Calculated properties

Cu<sub>2</sub>HgI<sub>4</sub> (space group P-42m, No. 111) | PBEsol+D3(BJ) (remark: doubtful: it includes the strain energy of another functional's geometry) | formation energy -0.5 eV/atom
ordered Cd<sub>0.5</sub>Zn<sub>0.5</sub>S (space group P6<sub>3</sub>mc, No. 186) | PBEsol | formation energy -0.7 eV/atom
β-SrCN<sub>2</sub> (space group R-3m, No. 166) | PBEsol | formation energy -0.9 eV/atom; vs observed: SrCN2 (phase not stated): formation enthalpy -72.5 kcal/mol (298 K)
LaMg2Ge2 (space group P-3m1) | MACE-MPA-0 (machine-learned potential) | formation energy -0.5 eV/atom
Ti<sub>4</sub>FeRe<sub>3</sub> (space group Im-3m, No. 229) | PBEsol | formation energy -0.4 eV/atom
LiNi2Sn (space group Fm-3m) | MACE-MPA-0 (machine-learned potential) | formation energy -0.3 eV/atom
WTa<sub>2</sub> (space group P-3m1, No. 164) | SevenNet-0 (machine-learned potential) | formation energy -0.1 eV/atom
Nb<sub>4</sub>Fe<sub>4</sub>SbAs<sub>3</sub> (space group P-43m, No. 215) | revTPSS | formation energy -0.4 eV/atom
C15 YPt<sub>2</sub> | PBEsol | formation energy -1.1 eV/atom
TiCuAl (space group I4mm, No. 107) | LDA | formation energy -0.3 eV/atom
VWSi<sub>4</sub> (space group P4/mmm, No. 123) | LDA (remark: doubtful: it includes the strain energy of another functional's geometry) | formation energy -0.5 eV/atom
Ag<sub>2</sub>CuSn (space group I-4m2, No. 119) | PBEsol | formation energy 0.0 eV/atom
Ta<sub>2</sub>NbN<sub>3</sub> (space group R32, No. 155) | MACE-MPA-0 (machine-learned potential) | formation energy -1.1 eV/atom
RbLiS (space group P4/nmm, No. 129) | LDA | formation energy -1.3 eV/atom
Ni<sub>3</sub>In<sub>2</sub>S<sub>2</sub> (space group R-3m, No. 166) | PBE | formation energy -0.4 eV/atom
InGa<sub>2</sub>AlAs<sub>4</sub> (space group I-42m, No. 121) | PET-OMat-S (machine-learned potential) | formation energy -0.3 eV/atom
TiSe2 (space group I41/amd) | revTPSS | formation energy -1.0 eV/atom
SrGaSnH (space group P3m1, No. 156) | PBEsol | formation energy -0.5 eV/atom
TiZr<sub>2</sub>NbN<sub>4</sub> (space group P-6m2, No. 187) | PBE (remark: doubtful: it includes the strain energy of another functional's geometry) | formation energy -1.7 eV/atom
Nb<sub>2</sub>W<sub>2</sub>C<sub>3</sub> (space group I4/mmm, No. 139) | PBEsol | formation energy -0.2 eV/atom
HfPtSi (space group F-43m, No. 216) | SevenNet-l3i5 (machine-learned potential) | formation energy -1.0 eV/atom
MoVN<sub>2</sub> (space group P-6m2, No. 187) | optB86b-vdW | formation energy -0.9 eV/atom
ordered In<sub>0.5</sub>Al<sub>0.5</sub>Sb (space group P-4m2, No. 115) | LAK | formation energy -0.3 eV/atom
GaBP<sub>2</sub> (space group P3m1, No. 156) | LDA (remark: doubtful: it includes the strain energy of another functional's geometry) | formation energy -0.2 eV/atom
CaC<sub>2</sub>-I | PET-OMAD-S (machine-learned potential) | formation energy 0.1 eV/atom; vs observed: formation enthalpy -62.7 kJ/mol (298 K)
HfTaVC2 (space group R3m) | r²SCAN | formation energy -0.7 eV/atom
ScInGaN<sub>3</sub> (space group P3m1, No. 156) | PBEsol | formation energy -0.7 eV/atom
scheelite-type BaMoO<sub>4</sub> | PBEsol | formation energy -2.6 eV/atom; vs observed: formation enthalpy -368.5 kcal/mol, or -2.663 eV/atom (298 K)
TiMoCo6 (space group P-6m2) | SevenNet-l3i5 (machine-learned potential) | formation energy -0.2 eV/atom
NbZr<sub>3</sub>N<sub>4</sub> (space group P-6m2, No. 187) | r²SCAN | formation energy -1.7 eV/atom
FeSeS (space group P2/m), 1 + 1 superlattice | rSCAN (remark: doubtful: it includes the strain energy of another functional's geometry) | formation energy -0.4 eV/atom
Ta3NbP4 (space group C2) | PET-OMAD-S (machine-learned potential) | formation energy -1.0 eV/atom